Task: estimate the r2SCAN+rVV10 with PBEsol's Born charges and ε∞ result for CaTiO$_{3}$ crystallized in a perovskite lattice ((110) film clamped to the lattice of SrRuO3, space group Pna21, pseudocubic axes a ≤ b, single domain at 0 K and fixed strain) (remark: this method missed its lab check; the cell is polar, so this may be a frozen ferroelectric's response; r2SCAN+rVV10 overestimates undoped CaTiO3's permittivity).
Answer: permittivity between fields of ±1 MV/cm (normal to the film) 165, polarization induced by 1 MV/cm (normal to the film) 14.51 μC/cm² and energy density stored at 1 MV/cm (normal to the film) 6.77 J/cm³

Task: estimate the r2SCAN+rVV10 with PBEsol's Born charges and ε∞ result for a rutile TiO$_{2}$ supercell (8 formula units) with 2 Sc and 2 Ta substituting for Ti atoms (lowest arrangement found, stress-free, space group Imma, the ideal rutile cell's axes a ≤ b, single domain at 0 K and fixed strain) (remark: this method missed its lab check; functionals disagree on whether it's polar; undoped rutile TiO2 comes out much too soft).
Answer: permittivity between fields of ±1 MV/cm (along c) 253, polarization induced by 1 MV/cm (along c) 22.29 μC/cm² and energy density stored at 1 MV/cm (along c) 6.84 J/cm³

Task: estimate the r2SCAN+rVV10 with PBEsol's Born charges and ε∞ result for Al-doped, O-deficient anatase TiO$_{2}$ (2 Al_Ti + 1 V_O in 8 f.u.) (lowest arrangement found, (001) film at -2% biaxial strain, space group P1, the ideal anatase cell's axes a ≤ b, single domain at 0 K and fixed strain) (remark: this method missed its lab check; the anatase cell is partly reconstructed; functionals give different forms of the anatase cell).
Answer: permittivity between fields of ±1 MV/cm (normal to the film) 21.2, polarization induced by 1 MV/cm (normal to the film) 1.79 μC/cm² and energy density stored at 1 MV/cm (normal to the film) 0.90 J/cm³

Q: What does DFT-PBEsol give for perovskite SrTiO3 ((111) film clamped to the lattice of CaRuO3, space group P-1, pseudocubic axes a ≤ b ≤ c, single domain at 0 K and fixed strain) (remark: the same calculation in r2SCAN+rVV10 missed its lab check; omits the quantum motion that keeps real SrTiO3 non-polar)?
A: The permittivity between fields of ±1 MV/cm (normal to the film) is 247, the polarization induced by 1 MV/cm (normal to the film) is 21.75 μC/cm² and the energy density stored at 1 MV/cm (normal to the film) is 7.36 J/cm³.

Task: estimate the r2SCAN+rVV10 with PBEsol's Born charges and ε∞ result for anatase-phase TiO$_{2}$ with 2 Ca substituted for Ti and 2 O atoms removed in a cell of 8 formula units (most stable of the configurations tested, unstressed P-1 structure, axes as in ideal anatase with a ≤ b, single-domain constant-strain values at 0 K) (remark: this method missed its lab check; the anatase cell is probably only metastable; the anatase cell is partly reconstructed).
Answer: permittivity between fields of ±1 MV/cm (along c) 16.4, polarization induced by 1 MV/cm (along c) 1.37 μC/cm² and energy density stored at 1 MV/cm (along c) 0.69 J/cm³

Task: estimate the DFT-PBEsol result for a (100) superlattice of rutile TiO2 and ZrO2 (1 and 3 cation planes in turn, stress-free, space group P2, the ideal rutile cell's axes, single domain at 0 K and fixed strain) (remark: the same calculation in r2SCAN+rVV10 missed its lab check; the cell is polar, so this may be a frozen ferroelectric's response; undoped rutile TiO2 comes out much too soft).
Answer: permittivity between fields of ±1 MV/cm (normal to the layers) 39.4, polarization induced by 1 MV/cm (normal to the layers) 3.40 μC/cm² and energy density stored at 1 MV/cm (normal to the layers) 1.69 J/cm³

Q: What does DFT-PBEsol give for anatase TiO2 with 1 Er for Ti and 1 interstitial H in 8 formula units (lowest arrangement found, stress-free, space group P1, the ideal anatase cell's axes a ≤ b, single domain at 0 K and fixed strain) (remark: the same calculation in r2SCAN+rVV10 missed its lab check; functionals disagree on whether it's polar; the cell is polar, so this may be a frozen ferroelectric's response)?
A: The permittivity between fields of ±1 MV/cm (along b) is 79.3, the polarization induced by 1 MV/cm (along b, in the stiffer sense) is 5.63 μC/cm², the energy density stored at 1 MV/cm (along b, in the stiffer sense) is 2.47 J/cm³, the polarization induced by 1 MV/cm (along b, in the softer sense) is 8.23 μC/cm² and the energy density stored at 1 MV/cm (along b, in the softer sense) is 3.07 J/cm³.

Task: estimate the DFT (LDA) result for rutile-structured TiO$_{2}$ with Ti-site Zr substitution (1 in 8 f.u.) ((001) film at -2% biaxial strain, space group C2, the ideal rutile cell's axes a ≤ b, single domain at 0 K and fixed strain) (remark: the same calculation in r2SCAN+rVV10 missed its lab check; functionals disagree on whether it's polar; the cell is polar, so this may be a frozen ferroelectric's response; undoped rutile TiO2 comes out much too soft).
Answer: permittivity between fields of ±1 MV/cm (normal to the film) 189, polarization induced by 1 MV/cm (normal to the film) 16.61 μC/cm² and energy density stored at 1 MV/cm (normal to the film) 7.60 J/cm³

Q: What does r2SCAN+rVV10 with PBEsol's Born charges and ε∞ give for KNbO$_{3}$ crystallized in a perovskite lattice (single-domain P4mm film, (001) orientation, biaxial strain of -3%, a ≤ b in pseudocubic notation, fixed cell at 0 K) (remark: this method missed its lab check; the cell is polar, so this may be a frozen ferroelectric's response)?
A: The permittivity between fields of ±1 MV/cm (normal to the film) is 11.7, the polarization induced by 1 MV/cm (normal to the film, in the stiffer sense) is 0.95 μC/cm² and the energy density stored at 1 MV/cm (normal to the film, in the stiffer sense) is 0.47 J/cm³.

Task: estimate the DFT-PBEsol result for a perovskite (SrTiO$_{3}$)_8 cell with Ga occupying 1 and Ta occupying 1 of the Ti positions (lowest arrangement found, stress-free, space group R3, pseudocubic axes a ≤ b ≤ c, single domain at 0 K and fixed strain) (remark: the same calculation in r2SCAN+rVV10 missed its lab check; functionals disagree on whether it's polar; seems to include a switch that may be irreversible; the cell is polar, so this may be a frozen ferroelectric's response; omits the quantum motion that keeps real SrTiO3 non-polar).
Answer: permittivity between fields of ±1 MV/cm (along c) 182, polarization induced by 1 MV/cm (along c, in the stiffer sense) 7.93 μC/cm², energy density stored at 1 MV/cm (along c, in the stiffer sense) 3.44 J/cm³, polarization induced by 1 MV/cm (along c, in the softer sense) 24.19 μC/cm² and energy density stored at 1 MV/cm (along c, in the softer sense) 3.52 J/cm³

Task: estimate the r2SCAN+rVV10 with PBEsol's Born charges and ε∞ result for a superlattice of alternating rutile TiO$_{2}$ and HfO$_{2}$ layers in the (110) orientation (1 and 3 cation planes in turn, stress-free, space group Pm, the ideal rutile cell's axes a ≤ b, single domain at 0 K and fixed strain) (remark: this method missed its lab check; the cell is polar, so this may be a frozen ferroelectric's response; undoped rutile TiO2 comes out much too soft).
Answer: permittivity between fields of ±1 MV/cm (normal to the layers) 29.4, polarization induced by 1 MV/cm (normal to the layers) 2.52 μC/cm² and energy density stored at 1 MV/cm (normal to the layers) 1.26 J/cm³

Q: What does DFT (LDA) give for the rutile modification of TiO$_{2}$ ((110) film strained 50% of the way to the lattice of MoO2, space group Imma, the ideal rutile cell's axes a ≤ b, single domain at 0 K and fixed strain) (remark: the same calculation in r2SCAN+rVV10 missed its lab check; undoped rutile TiO2 comes out much too soft)?
A: The permittivity between fields of ±1 MV/cm (normal to the film) is 86.9, the polarization induced by 1 MV/cm (normal to the film) is 7.61 μC/cm² and the energy density stored at 1 MV/cm (normal to the film) is 3.73 J/cm³.

Q: What does r2SCAN+rVV10 with PBEsol's Born charges and ε∞ give for perovskite-type SrTiO$_{3}$ in which zirconium replaces 3 of the titanium atoms in 8 formula units (single-domain crystal at 0 K modeled by one zero-stress SQS, strain held fixed, space group P1, pseudocubic lattice constants a ≤ b ≤ c) (remark: this method missed its lab check; seems to include a switch that may be irreversible; the cell is polar, so this may be a frozen ferroelectric's response; omits the quantum motion that keeps real SrTiO3 non-polar)?
A: The permittivity between fields of ±1 MV/cm (along c) is 124, the polarization induced by 1 MV/cm (along c, in the stiffer sense) is 4.88 μC/cm², the energy density stored at 1 MV/cm (along c, in the stiffer sense) is 2.39 J/cm³, the polarization induced by 1 MV/cm (along c, in the softer sense) is 16.91 μC/cm² and the energy density stored at 1 MV/cm (along c, in the softer sense) is 4.54 J/cm³.

Q: What does r2SCAN+rVV10 with PBEsol's Born charges and ε∞ give for a perovskite SrTiO$_{3}$ supercell of 4 formula units with 2 Ti replaced by Ta and 1 Sr removed (lowest-energy configuration found, zero stress, space group C2, pseudocubic axes a ≤ b ≤ c, single-domain response at 0 K and constant strain) (remark: this method missed its lab check; the cell is polar, so this may be a frozen ferroelectric's response; its symmetry isn't settled; omits the quantum motion that keeps real SrTiO3 non-polar)?
A: The permittivity between fields of ±1 MV/cm (along a) is 166, the polarization induced by 1 MV/cm (along a) is 14.62 μC/cm² and the energy density stored at 1 MV/cm (along a) is 5.53 J/cm³.

Q: What does DFT (LDA) give for CaTiO$_{3}$ crystallized in a perovskite lattice ((001) film at -2% biaxial strain, space group Pm, pseudocubic axes a ≤ b, single domain at 0 K and fixed strain) (remark: the same calculation in r2SCAN+rVV10 missed its lab check; seems to include a switch that may be irreversible; the cell is polar, so this may be a frozen ferroelectric's response; r2SCAN+rVV10 overestimates undoped CaTiO3's permittivity)?
A: The permittivity between fields of ±1 MV/cm (normal to the film) is 253, the polarization induced by 1 MV/cm (normal to the film, in the stiffer sense) is 7.59 μC/cm² and the energy density stored at 1 MV/cm (normal to the film, in the stiffer sense) is 3.32 J/cm³.

Q: What does DFT (LDA) give for Ruddlesden-Popper Sr5Ti4O13 ((001) film at +0.5% biaxial strain, space group C2/c, the ideal Ruddlesden-Popper cell's axes a ≤ b, single domain at 0 K and fixed strain) (remark: the same calculation in r2SCAN+rVV10 missed its lab check; functionals disagree on whether it's polar)?
A: The permittivity between fields of ±1 MV/cm (normal to the film) is 42.3, the polarization induced by 1 MV/cm (normal to the film) is 3.65 μC/cm² and the energy density stored at 1 MV/cm (normal to the film) is 1.83 J/cm³.